Calculated properties

Crystal  Case  Method  Remark  C_Q (e²qQ/h) of ¹⁷O [MHz]
low-density a-InGaZnO4 model with ρ = 5.24 g·cm⁻³  O atom (bonded to 1 Ga and 1 Zn; to 1 In, 1 Ga and 1 Zn without the defect; 2.34 Å from the defect) at interstitial H (charge -1; as a hydroxyl; nearest metals Ga at 2.5 Å, In at 2.8 Å, Zn at 3.1 Å, Ga at 3.2 Å and Zn at 5.4 Å)  LAK on r²SCAN geometries  such values missed their lab check; a learned potential made the glass; it may ionize in a larger cell; metals trap two of the electrons, and in HSE06 such forms are almost never as stable as charge +1; includes a lasting rearrangement of the glass  4.47